First-principles data

gaseous Ti(NMe2)3(SMe), name: tris(dimethylamido)(methanethiolato)titanium | ωB97M-V//ωB97X-D3(BJ) | Ti 3d component of the MO hosting the attached electron after geometry relaxation of the anion: 92 % | RMS orbital radius of the additional electron in the relaxed negative ion: 1.2 Å